Relaxed structures from a DFT study of Re at the Σ5 (210)[001] symmetric tilt grain boundary in bcc W

They can include metastable forms and reference structures, such as a clean host or a free molecule. Learned potentials proposed many of the starting structures, and made any amorphous part.

A periodic cell (ReW145), relaxed in r2SCAN with the first 21 atoms held:
146
Lattice="12.676 0 0 0 7.0861 0 0 0 26.4684" pbc="T T T"
W 3.169 1.642 0
W 10.769 1.749 0.143
W 0.669 1.755 0.319
W 5.544 4.136 1.034
W 2.366 4.169 1.057
W 8.754 4.179 1.052
W 11.907 4.211 1.064
W 7.132 6.47 1.429
W 4.016 6.428 1.463
W 10.299 6.393 1.517
W 0.834 6.362 1.565
W 5.504 6.362 24.903
W 2.322 6.428 25.006
W 8.715 6.393 24.951
W 11.882 6.47 25.039
W 0.794 4.136 25.435
W 3.972 4.169 25.412
W 7.107 4.211 25.404
W 10.26 4.179 25.416
W 5.669 1.755 26.15
W 8.245 1.749 26.325
W 5.563 1.443 2.297
W 8.788 1.416 2.396
W 2.386 1.396 2.487
W 11.905 1.38 2.522
W 0.802 3.53 3.14
W 3.969 3.545 3.106
W 7.161 3.549 3.094
W 10.339 3.543 3.123
W 5.573 5.7 3.707
W 8.74 5.693 3.742
W 2.398 5.679 3.766
W 11.906 5.677 3.787
W 0.813 0.694 4.535
W 3.993 0.698 4.484
W 7.152 0.704 4.46
W 10.317 0.698 4.515
W 2.398 2.834 5.24
W 5.569 2.837 5.188
W 8.739 2.837 5.212
W 11.905 2.837 5.262
W 0.814 4.964 5.917
W 3.985 4.965 5.886
W 7.153 4.968 5.876
W 10.321 4.967 5.905
W 5.569 0.001 6.584
W 8.738 0 6.605
W 2.397 7.081 6.627
W 11.904 7.079 6.656
W 3.983 2.112 7.335
W 7.152 2.115 7.325
W 0.812 2.114 7.364
W 10.319 2.116 7.353
W 2.402 4.246 8.023
W 5.568 4.242 7.974
W 8.733 4.247 8.001
W 11.905 4.244 8.053
W 3.979 6.383 8.722
W 7.15 6.385 8.708
W 0.811 6.379 8.774
W 10.325 6.382 8.758
W 2.397 1.388 9.487
W 5.566 1.393 9.458
W 8.733 1.395 9.473
W 11.904 1.377 9.534
W 0.824 3.536 10.139
W 4.001 3.541 10.112
W 7.13 3.549 10.103
W 10.303 3.537 10.13
Re 5.566 5.688 10.686
W 2.45 5.674 10.813
W 8.704 5.684 10.763
W 11.903 5.638 10.946
W 3.969 0.697 11.719
W 7.163 0.72 11.696
W 0.791 0.624 11.801
W 10.344 0.647 11.781
W 2.423 2.905 12.175
W 5.562 2.885 12.168
W 8.695 2.925 12.173
W 11.888 2.951 12.199
W 6.929 5.356 12.934
W 4.345 5.358 13.041
W 1.83 5.35 13.339
W 9.425 5.425 13.264
W 11.944 5.331 13.559
W 0.772 2.884 14.295
W 3.933 2.94 14.277
W 10.311 2.909 14.289
W 7.14 2.965 14.266
W 5.546 0.61 14.648
W 2.392 0.694 14.729
W 8.665 0.675 14.695
W 11.859 0.73 14.797
W 7.133 5.654 15.545
W 3.89 5.672 15.604
W 0.771 5.709 15.745
W 10.293 5.7 15.728
W 2.34 3.547 16.349
W 5.524 3.543 16.325
W 8.715 3.547 16.338
W 11.873 3.56 16.37
W 7.109 1.393 16.939
W 0.774 1.412 17.015
W 3.941 1.397 16.963
W 10.282 1.41 17.002
W 2.364 6.392 17.738
W 5.527 6.385 17.686
W 8.687 6.393 17.718
W 11.867 6.395 17.766
W 3.938 4.252 18.436
W 7.111 4.252 18.419
W 0.773 4.252 18.49
W 10.281 4.254 18.476
W 2.357 2.121 19.13
W 5.525 2.119 19.101
W 8.694 2.123 19.116
W 11.864 2.123 19.149
W 3.941 0.001 19.831
W 7.107 -0.001 19.813
W 0.773 0.009 19.885
W 10.28 0.007 19.865
W 5.524 4.97 20.548
W 2.357 4.971 20.58
W 8.694 4.973 20.565
W 11.865 4.974 20.596
W 3.941 2.839 21.225
W 7.108 2.841 21.205
W 0.771 2.842 21.282
W 10.275 2.841 21.259
W 5.523 0.698 21.932
W 2.346 0.704 21.982
W 8.697 0.702 21.956
W 11.864 0.709 22.009
W 3.941 5.684 22.698
W 7.108 5.679 22.68
W 10.278 5.695 22.726
W 0.77 5.705 22.761
W 5.537 3.532 23.328
W 8.675 3.546 23.345
W 2.37 3.549 23.361
W 11.855 3.552 23.374
W 7.108 1.382 23.945
W 3.953 1.399 23.981
W 10.226 1.416 24.072
W 0.776 1.445 24.171

A periodic cell (ReW145), relaxed in r2SCAN with the first 21 atoms held:
146
Lattice="12.676 0 0 0 7.0861 0 0 0 26.4684" pbc="T T T"
W 3.169 1.642 0
W 10.769 1.749 0.143
W 0.669 1.755 0.319
W 5.544 4.136 1.034
W 2.366 4.169 1.057
W 8.754 4.179 1.052
W 11.907 4.211 1.064
W 7.132 6.47 1.429
W 4.016 6.428 1.463
W 10.299 6.393 1.517
W 0.834 6.362 1.565
W 5.504 6.362 24.903
W 2.322 6.428 25.006
W 8.715 6.393 24.951
W 11.882 6.47 25.039
W 0.794 4.136 25.435
W 3.972 4.169 25.412
W 7.107 4.211 25.404
W 10.26 4.179 25.416
W 5.669 1.755 26.15
W 8.245 1.749 26.325
W 5.561 1.444 2.297
W 8.789 1.417 2.397
W 2.384 1.397 2.487
W 11.905 1.381 2.523
W 0.802 3.531 3.139
W 3.968 3.547 3.106
W 7.161 3.55 3.093
W 10.339 3.545 3.123
W 5.571 5.702 3.706
W 8.738 5.694 3.744
W 2.397 5.682 3.769
W 11.906 5.678 3.788
W 0.812 0.696 4.535
W 3.992 0.701 4.482
W 7.151 0.707 4.459
W 10.316 0.7 4.513
W 2.396 2.836 5.24
W 5.568 2.84 5.186
W 8.738 2.839 5.211
W 11.904 2.84 5.264
W 0.812 4.968 5.918
W 3.983 4.968 5.884
W 7.152 4.971 5.872
W 10.319 4.97 5.903
W 5.567 0.006 6.581
W 8.735 0.004 6.607
W 2.396 7.085 6.634
W 11.903 7.083 6.658
W 3.982 2.118 7.331
W 7.15 2.12 7.32
W 0.809 2.115 7.367
W 10.316 2.119 7.351
W 2.399 4.246 8.023
W 5.566 4.248 7.973
W 8.732 4.251 7.999
W 11.902 4.246 8.052
W 3.977 6.39 8.72
W 7.149 6.392 8.704
W 0.808 6.378 8.773
W 10.327 6.387 8.756
W 2.389 1.393 9.504
W 5.561 1.411 9.45
W 8.733 1.404 9.474
W 11.904 1.382 9.537
W 0.818 3.542 10.137
W 3.994 3.544 10.112
W 10.304 3.54 10.132
W 7.131 3.555 10.1
W 5.558 5.71 10.709
W 2.44 5.677 10.816
W 8.713 5.69 10.758
W 11.905 5.646 10.943
W 3.938 0.701 11.715
W 7.162 0.723 11.678
Re 0.781 0.615 11.776
W 10.358 0.652 11.777
W 2.404 2.934 12.18
W 5.556 2.881 12.172
W 8.702 2.921 12.176
W 11.892 2.955 12.193
W 6.961 5.336 12.93
W 4.371 5.355 13.068
W 1.849 5.399 13.337
W 9.459 5.436 13.251
W 11.965 5.332 13.553
W 0.775 2.89 14.296
W 3.92 2.927 14.281
W 7.136 2.948 14.267
W 10.317 2.911 14.286
W 5.544 0.613 14.661
W 2.385 0.696 14.747
W 8.664 0.667 14.701
W 11.859 0.726 14.794
W 7.124 5.648 15.54
W 3.888 5.67 15.621
W 0.774 5.707 15.747
W 10.295 5.696 15.722
W 5.519 3.54 16.326
W 8.713 3.543 16.337
W 2.337 3.545 16.354
W 11.874 3.558 16.369
W 7.106 1.388 16.94
W 0.771 1.411 17.017
W 3.94 1.395 16.971
W 10.28 1.407 16.999
W 2.36 6.39 17.743
W 5.524 6.383 17.69
W 8.685 6.39 17.717
W 11.864 6.393 17.767
W 7.109 4.249 18.418
W 3.938 4.25 18.441
W 0.771 4.25 18.493
W 10.28 4.252 18.473
W 2.355 2.12 19.133
W 5.523 2.119 19.104
W 8.693 2.122 19.117
W 11.862 2.122 19.149
W 3.939 0 19.835
W 7.107 7.083 19.813
W 0.77 0.007 19.887
W 10.278 0.006 19.864
W 5.523 4.969 20.55
W 2.355 4.97 20.582
W 8.693 4.971 20.565
W 11.863 4.972 20.596
W 3.939 2.838 21.227
W 7.107 2.84 21.205
W 0.769 2.842 21.283
W 10.274 2.84 21.259
W 5.523 0.697 21.933
W 2.345 0.702 21.984
W 8.696 0.701 21.956
W 11.862 0.708 22.009
W 3.941 5.684 22.7
W 7.107 5.678 22.681
W 10.277 5.695 22.726
W 0.768 5.704 22.762
W 5.537 3.532 23.329
W 8.675 3.546 23.345
W 2.369 3.548 23.362
W 11.854 3.551 23.375
W 7.108 1.382 23.946
W 3.953 1.398 23.982
W 10.226 1.416 24.072
W 0.775 1.445 24.172

A slab (ReW145), relaxed in r2SCAN with the first 21 atoms held:
146
Lattice="12.676 0 0 0 7.0861 0 0 0 38.6" pbc="T T F"
W 5.509 6.376 17.733
W 2.324 6.441 17.822
W 8.72 6.402 17.778
W 11.882 6.481 17.849
W 0.792 4.147 18.247
W 3.969 4.187 18.225
W 7.107 4.219 18.223
W 10.26 4.182 18.231
W 5.672 1.766 18.973
W 8.247 1.747 19.135
W 3.168 1.678 19.284
W 10.762 1.746 19.426
W 0.662 1.762 19.589
W 5.533 4.149 20.318
W 2.357 4.187 20.337
W 8.745 4.184 20.334
W 11.898 4.22 20.34
W 4.002 6.439 20.74
W 7.122 6.482 20.714
W 0.82 6.38 20.831
W 10.286 6.406 20.784
W 2.326 4.865 6.491
W 11.892 4.891 6.5
W 0.775 2.866 7.102
W 3.879 2.873 7.129
W 10.34 2.884 7.125
W 7.093 2.723 7.162
W 11.843 0.748 7.747
W 8.69 0.805 7.745
W 2.376 0.747 7.755
Re 5.535 0.814 7.825
W 3.95 5.684 8.348
W 0.773 5.672 8.381
W 10.27 5.683 8.375
W 7.093 5.76 8.453
W 5.528 3.586 9.099
W 8.687 3.577 9.098
W 2.356 3.544 9.16
W 11.862 3.545 9.159
W 0.772 1.399 9.834
W 3.946 1.419 9.833
W 7.109 1.431 9.849
W 10.265 1.422 9.829
W 2.369 6.377 10.549
W 5.532 6.38 10.525
W 8.683 6.383 10.517
W 11.85 6.378 10.553
W 3.946 4.266 11.242
W 7.109 4.261 11.248
W 0.768 4.272 11.269
W 10.27 4.267 11.251
W 5.522 2.14 11.945
W 2.345 2.136 11.969
W 8.701 2.141 11.953
W 11.866 2.138 11.97
W 7.113 0.011 12.647
W 0.765 0.018 12.687
W 3.929 0.013 12.657
W 10.287 0.015 12.668
W 2.348 4.984 13.395
W 5.522 4.988 13.372
W 8.698 4.99 13.381
W 11.865 4.984 13.402
W 3.935 2.859 14.047
W 7.11 2.86 14.033
W 0.767 2.858 14.086
W 10.279 2.86 14.065
W 2.341 0.714 14.799
W 5.521 0.713 14.759
W 8.704 0.714 14.778
W 11.864 0.719 14.816
W 3.937 5.699 15.517
W 7.11 5.696 15.503
W 10.281 5.707 15.536
W 0.767 5.716 15.567
W 5.537 3.55 16.15
W 2.37 3.56 16.175
W 8.675 3.562 16.162
W 11.854 3.561 16.184
W 3.956 1.412 16.802
W 7.11 1.4 16.758
W 10.23 1.431 16.881
W 0.78 1.456 16.976
W 5.547 1.457 21.583
W 8.775 1.431 21.678
W 2.373 1.414 21.764
W 11.896 1.403 21.804
W 0.793 3.55 22.413
W 3.957 3.563 22.391
W 7.148 3.559 22.375
W 10.329 3.562 22.403
W 2.391 5.702 23.046
W 5.56 5.718 22.994
W 8.724 5.709 23.025
W 11.895 5.697 23.059
W 7.14 0.72 23.747
W 0.807 0.715 23.808
W 3.986 0.716 23.764
W 10.302 0.714 23.786
W 2.392 2.86 24.519
W 5.56 2.859 24.475
W 8.726 2.859 24.493
W 11.895 2.862 24.534
W 0.806 4.988 25.187
W 3.978 4.987 25.173
W 7.14 4.981 25.154
W 10.308 4.989 25.183
W 2.397 0.017 25.908
W 5.563 0.019 25.876
W 8.717 0.018 25.89
W 11.894 0.016 25.918
W 0.806 2.145 26.627
W 3.979 2.136 26.605
W 7.141 2.14 26.594
W 10.305 2.136 26.611
W 2.387 4.271 27.313
W 5.557 4.269 27.294
W 8.725 4.27 27.3
W 11.9 4.27 27.319
W 0.806 6.384 28.035
W 3.965 6.383 28.03
W 7.14 6.38 27.98
W 10.319 6.384 28.038
W 2.384 1.43 28.741
W 5.556 1.407 28.736
W 8.726 1.407 28.74
W 11.903 1.431 28.747
W 7.142 3.54 29.397
W 10.311 3.55 29.42
W 3.974 3.55 29.415
W 0.805 3.594 29.458
W 2.375 5.714 30.174
W 5.562 5.681 30.165
W 8.722 5.681 30.168
W 11.91 5.714 30.177
W 7.143 0.741 30.817
W 0.804 0.82 30.815
W 3.945 0.767 30.845
W 10.34 0.766 30.853
W 2.448 2.905 31.448
W 5.578 2.87 31.482
W 8.706 2.871 31.485
W 11.839 2.905 31.451
W 7.14 4.798 32.106
W 4.056 4.938 32.058
W 10.23 4.938 32.061

A slab (ReW145), relaxed in r2SCAN with the first 21 atoms held:
146
Lattice="12.676 0 0 0 7.0861 0 0 0 38.6" pbc="T T F"
W 5.509 6.376 17.733
W 2.324 6.441 17.822
W 8.72 6.402 17.778
W 11.882 6.481 17.849
W 0.792 4.147 18.247
W 3.969 4.187 18.225
W 7.107 4.219 18.223
W 10.26 4.182 18.231
W 5.672 1.766 18.973
W 8.247 1.747 19.135
W 3.168 1.678 19.284
W 10.762 1.746 19.426
W 0.662 1.762 19.589
W 5.533 4.149 20.318
W 2.357 4.187 20.337
W 8.745 4.184 20.334
W 11.898 4.22 20.34
W 4.002 6.439 20.74
W 7.122 6.482 20.714
W 0.82 6.38 20.831
W 10.286 6.406 20.784
W 2.315 4.889 6.497
W 11.897 4.89 6.499
W 0.768 2.866 7.104
W 3.87 2.884 7.123
W 10.344 2.884 7.125
W 7.11 2.754 7.166
W 2.369 0.749 7.742
W 5.526 0.806 7.741
W 8.691 0.805 7.743
W 11.845 0.751 7.747
W 0.768 5.676 8.385
W 3.94 5.685 8.372
W 10.276 5.684 8.376
W 7.108 5.755 8.456
W 5.527 3.578 9.097
W 8.689 3.577 9.101
W 2.353 3.546 9.158
W 11.86 3.548 9.161
W 0.768 1.401 9.836
W 3.947 1.423 9.826
W 7.109 1.433 9.846
W 10.268 1.423 9.831
W 5.531 6.385 10.514
W 8.686 6.385 10.517
W 2.364 6.38 10.55
W 11.849 6.381 10.556
W 3.946 4.268 11.245
W 0.768 4.273 11.271
W 7.109 4.263 11.251
W 10.269 4.268 11.254
W 5.521 2.14 11.943
W 8.697 2.141 11.949
W 2.347 2.137 11.965
W 11.865 2.139 11.97
W 7.112 0.011 12.647
W 0.766 0.019 12.688
W 3.929 0.014 12.656
W 10.286 0.017 12.669
W 2.349 4.984 13.394
W 5.522 4.989 13.37
W 8.697 4.989 13.38
W 11.864 4.985 13.402
W 3.935 2.859 14.046
W 7.109 2.859 14.032
W 0.768 2.859 14.088
W 10.279 2.86 14.067
W 2.342 0.714 14.797
W 5.521 0.712 14.758
W 8.703 0.715 14.775
W 11.864 0.719 14.816
W 3.937 5.699 15.516
W 7.11 5.696 15.503
W 10.28 5.709 15.537
W 0.767 5.718 15.569
W 5.536 3.55 16.15
W 2.37 3.56 16.175
W 8.675 3.562 16.162
W 11.854 3.561 16.184
W 3.955 1.412 16.801
W 7.11 1.4 16.758
W 10.23 1.431 16.883
W 0.779 1.456 16.979
W 5.547 1.457 21.586
W 8.775 1.431 21.68
W 2.373 1.414 21.764
W 11.896 1.403 21.804
W 0.793 3.551 22.413
W 3.957 3.564 22.39
W 7.148 3.56 22.374
W 10.329 3.563 22.402
W 2.391 5.702 23.046
W 5.56 5.718 22.995
W 8.723 5.709 23.026
W 11.894 5.698 23.059
W 7.14 0.721 23.747
W 0.807 0.716 23.807
W 3.987 0.717 23.762
W 10.301 0.715 23.784
W 2.392 2.862 24.518
W 5.56 2.86 24.476
W 8.724 2.86 24.494
W 11.894 2.865 24.534
W 0.806 4.989 25.186
W 3.979 4.989 25.172
W 7.139 4.982 25.154
W 10.306 4.991 25.182
W 2.397 0.018 25.909
W 5.563 0.02 25.878
W 8.717 0.019 25.892
W 11.893 0.017 25.918
W 0.806 2.146 26.626
W 3.982 2.137 26.601
W 7.14 2.14 26.594
W 10.301 2.137 26.607
W 2.387 4.271 27.317
W 5.557 4.27 27.296
W 8.724 4.271 27.302
W 11.899 4.271 27.323
W 0.805 6.379 28.024
W 3.962 6.381 28.033
W 7.139 6.38 27.985
W 10.322 6.382 28.04
W 2.383 1.427 28.738
W 5.552 1.408 28.739
W 8.729 1.408 28.743
W 11.903 1.428 28.743
W 3.971 3.549 29.415
W 7.141 3.541 29.401
W 10.313 3.548 29.419
W 0.805 3.603 29.453
W 2.362 5.723 30.194
W 5.556 5.68 30.171
W 8.728 5.681 30.174
W 11.922 5.723 30.197
Re 0.803 0.817 30.733
W 7.143 0.74 30.815
W 3.943 0.77 30.836
W 10.339 0.77 30.842
W 2.443 2.895 31.441
W 11.843 2.894 31.443
W 5.574 2.872 31.485
W 8.709 2.873 31.488
W 7.139 4.799 32.105
W 4.041 4.921 32.063
W 10.245 4.921 32.065

A slab (ReW145), relaxed in r2SCAN with the first 21 atoms held:
146
Lattice="12.676 0 0 0 7.0861 0 0 0 38.6" pbc="T T F"
W 5.509 6.376 17.733
W 2.324 6.441 17.822
W 8.72 6.402 17.778
W 11.882 6.481 17.849
W 0.792 4.147 18.247
W 3.969 4.187 18.225
W 7.107 4.219 18.223
W 10.26 4.182 18.231
W 5.672 1.766 18.973
W 8.247 1.747 19.135
W 3.168 1.678 19.284
W 10.762 1.746 19.426
W 0.662 1.762 19.589
W 5.533 4.149 20.318
W 2.357 4.187 20.337
W 8.745 4.184 20.334
W 11.898 4.22 20.34
W 4.002 6.439 20.74
W 7.122 6.482 20.714
W 0.82 6.38 20.831
W 10.286 6.406 20.784
W 2.36 4.847 6.496
W 11.906 4.889 6.496
W 0.773 2.873 7.107
W 10.351 2.883 7.126
W 7.101 2.759 7.167
Re 3.847 2.88 7.19
W 2.385 0.75 7.738
W 5.519 0.805 7.737
W 8.682 0.806 7.743
W 11.854 0.751 7.748
W 0.772 5.674 8.381
W 3.941 5.685 8.376
W 10.275 5.684 8.373
W 7.105 5.755 8.457
W 5.531 3.576 9.098
W 8.686 3.577 9.095
W 2.35 3.548 9.169
W 11.862 3.549 9.161
W 0.771 1.4 9.837
W 3.947 1.418 9.834
W 7.108 1.433 9.846
W 10.268 1.423 9.829
W 5.534 6.384 10.513
W 8.688 6.384 10.516
W 2.365 6.381 10.55
W 11.851 6.38 10.551
W 3.946 4.266 11.245
W 0.764 4.274 11.278
W 7.112 4.263 11.252
W 10.269 4.269 11.254
W 5.522 2.14 11.944
W 8.698 2.141 11.947
W 2.347 2.137 11.967
W 11.864 2.138 11.969
W 7.112 0.011 12.648
W 0.765 0.02 12.69
W 3.929 0.014 12.656
W 10.285 0.017 12.669
W 2.348 4.985 13.397
W 5.522 4.989 13.372
W 8.697 4.989 13.379
W 11.864 4.984 13.4
W 3.935 2.859 14.047
W 7.11 2.859 14.033
W 0.767 2.858 14.091
W 10.279 2.86 14.067
W 2.342 0.714 14.797
W 5.521 0.712 14.759
W 8.702 0.714 14.774
W 11.864 0.718 14.814
W 3.937 5.699 15.517
W 7.109 5.696 15.504
W 10.28 5.709 15.538
W 0.767 5.718 15.57
W 5.536 3.549 16.15
W 2.37 3.559 16.175
W 8.675 3.561 16.161
W 11.854 3.562 16.183
W 3.955 1.412 16.801
W 7.111 1.399 16.758
W 10.23 1.431 16.883
W 0.779 1.456 16.98
W 5.547 1.457 21.583
W 8.775 1.431 21.678
W 2.374 1.414 21.764
W 11.896 1.402 21.804
W 0.793 3.549 22.413
W 3.957 3.563 22.39
W 7.148 3.559 22.375
W 10.33 3.562 22.403
W 2.392 5.701 23.046
W 5.56 5.718 22.993
W 8.724 5.709 23.024
W 11.895 5.697 23.059
W 7.14 0.72 23.747
W 0.807 0.715 23.808
W 3.986 0.716 23.764
W 10.302 0.714 23.786
W 2.392 2.86 24.518
W 5.56 2.859 24.474
W 8.726 2.858 24.493
W 11.895 2.862 24.534
W 0.806 4.988 25.187
W 3.978 4.987 25.173
W 7.14 4.98 25.154
W 10.308 4.989 25.183
W 2.397 0.016 25.908
W 5.563 0.018 25.875
W 8.717 0.017 25.89
W 11.894 0.015 25.918
W 0.807 2.144 26.627
W 3.98 2.135 26.604
W 7.141 2.14 26.593
W 10.305 2.135 26.611
W 2.388 4.27 27.312
W 5.557 4.268 27.293
W 8.725 4.269 27.3
W 11.9 4.27 27.319
W 0.806 6.383 28.035
W 3.966 6.382 28.03
W 7.14 6.38 27.98
W 10.319 6.383 28.037
W 2.385 1.43 28.741
W 5.556 1.406 28.735
W 8.727 1.406 28.739
W 11.903 1.43 28.746
W 3.974 3.55 29.414
W 7.142 3.54 29.396
W 10.311 3.549 29.419
W 0.805 3.594 29.458
W 2.375 5.713 30.173
W 5.562 5.68 30.165
W 8.722 5.681 30.167
W 11.91 5.713 30.176
W 7.143 0.74 30.816
W 0.804 0.82 30.814
W 3.945 0.767 30.845
W 10.34 0.766 30.852
W 2.449 2.904 31.448
W 5.579 2.869 31.482
W 8.706 2.87 31.485
W 11.839 2.905 31.45
W 7.141 4.798 32.106
W 4.057 4.938 32.058
W 10.23 4.938 32.06

A slab (ReW145), relaxed in r2SCAN with the first 21 atoms held:
146
Lattice="12.676 0 0 0 7.0861 0 0 0 38.6" pbc="T T F"
W 5.509 6.376 17.733
W 2.324 6.441 17.822
W 8.72 6.402 17.778
W 11.882 6.481 17.849
W 0.792 4.147 18.247
W 3.969 4.187 18.225
W 7.107 4.219 18.223
W 10.26 4.182 18.231
W 5.672 1.766 18.973
W 8.247 1.747 19.135
W 3.168 1.678 19.284
W 10.762 1.746 19.426
W 0.662 1.762 19.589
W 5.533 4.149 20.318
W 2.357 4.187 20.337
W 8.745 4.184 20.334
W 11.898 4.22 20.34
W 4.002 6.439 20.74
W 7.122 6.482 20.714
W 0.82 6.38 20.831
W 10.286 6.406 20.784
W 2.324 4.894 6.498
Re 11.878 4.851 6.562
W 0.767 2.878 7.099
W 3.866 2.887 7.126
W 10.345 2.888 7.122
W 7.11 2.754 7.166
W 2.368 0.747 7.741
W 5.529 0.804 7.742
W 8.687 0.8 7.746
W 11.849 0.753 7.75
W 0.777 5.685 8.382
W 3.942 5.684 8.371
W 10.262 5.687 8.364
W 7.108 5.757 8.456
W 5.528 3.578 9.096
W 8.69 3.575 9.104
W 2.352 3.547 9.159
W 11.86 3.544 9.165
W 0.767 1.403 9.834
W 3.947 1.423 9.827
W 7.108 1.432 9.848
W 10.268 1.421 9.829
W 2.365 6.379 10.547
W 5.531 6.385 10.517
W 8.684 6.384 10.519
W 11.848 6.38 10.551
W 3.945 4.268 11.245
W 10.269 4.269 11.249
W 0.767 4.274 11.27
W 7.109 4.263 11.251
W 5.521 2.14 11.945
W 2.348 2.137 11.965
W 8.696 2.14 11.95
W 11.864 2.139 11.969
W 7.111 0.011 12.647
W 0.765 0.02 12.687
W 3.93 0.015 12.657
W 10.287 0.016 12.668
W 2.348 4.984 13.394
W 5.521 4.988 13.371
W 8.696 4.989 13.381
W 11.864 4.985 13.401
W 3.935 2.859 14.046
W 7.109 2.859 14.032
W 0.768 2.859 14.087
W 10.279 2.86 14.066
W 2.342 0.714 14.797
W 5.521 0.712 14.759
W 8.703 0.714 14.775
W 11.864 0.72 14.815
W 3.936 5.699 15.516
W 7.11 5.696 15.502
W 10.281 5.709 15.537
W 0.767 5.718 15.568
W 2.37 3.56 16.175
W 5.536 3.55 16.15
W 8.675 3.561 16.162
W 11.854 3.562 16.183
W 3.955 1.412 16.801
W 7.11 1.4 16.758
W 10.23 1.431 16.882
W 0.779 1.456 16.978
W 5.547 1.458 21.583
W 8.775 1.432 21.678
W 2.373 1.415 21.764
W 11.896 1.403 21.804
W 0.793 3.551 22.413
W 3.957 3.564 22.391
W 7.148 3.561 22.375
W 10.329 3.563 22.403
W 2.391 5.702 23.046
W 5.56 5.719 22.993
W 8.724 5.71 23.025
W 11.895 5.698 23.059
W 7.14 0.721 23.748
W 0.807 0.717 23.808
W 3.986 0.717 23.765
W 10.302 0.715 23.786
W 2.392 2.862 24.519
W 5.559 2.861 24.475
W 8.725 2.86 24.493
W 11.895 2.864 24.534
W 0.806 4.99 25.188
W 3.978 4.989 25.173
W 7.14 4.982 25.154
W 10.308 4.991 25.184
W 2.397 0.018 25.909
W 5.563 0.02 25.876
W 8.717 0.02 25.89
W 11.894 0.018 25.918
W 0.806 2.147 26.627
W 3.979 2.138 26.605
W 7.14 2.142 26.594
W 10.305 2.138 26.611
W 2.387 4.273 27.313
W 5.557 4.271 27.294
W 8.725 4.272 27.3
W 11.9 4.273 27.319
W 0.806 6.386 28.035
W 3.965 6.385 28.03
W 7.14 6.383 27.98
W 10.319 6.386 28.038
W 2.384 1.433 28.742
W 5.556 1.409 28.737
W 8.726 1.409 28.741
W 11.903 1.433 28.747
W 7.141 3.543 29.397
W 3.974 3.553 29.415
W 10.31 3.552 29.42
W 0.805 3.597 29.459
W 2.375 5.716 30.174
W 5.562 5.683 30.166
W 8.722 5.684 30.168
W 11.91 5.716 30.177
W 7.143 0.744 30.817
W 0.803 0.823 30.815
W 3.944 0.77 30.845
W 10.339 0.769 30.853
W 2.448 2.907 31.449
W 5.578 2.873 31.483
W 8.705 2.873 31.486
W 11.838 2.907 31.451
W 7.14 4.801 32.106
W 4.056 4.941 32.059
W 10.23 4.941 32.061
